First-principles data

- Fe8Ga in I4/mmm: MACE-MPA-0 (machine-learned potential) min. optical phonon freq. at Γ (imag. as negative) 120.2 cm^-1
- K2HgGeSe4 in I-42m: GGA-PBEsol min. optical phonon freq. at Γ (imag. as negative) 36.82 cm^-1
- ordered Hg0.5Zn0.5S in Cm: MACE-MPA-0 (machine-learned potential) min. optical phonon freq. at Γ (imag. as negative) 27.68 cm^-1
- NiCuTe in F-43m: MACE-MPA-0 (machine-learned potential) min. optical phonon freq. at Γ (imag. as negative) 108.5 cm^-1